First-principles data

B2 Ca1 La2 N4 (space group No. 71), (110) surface | r2SCAN+rVV10 | surface energy: 0.8 J/m²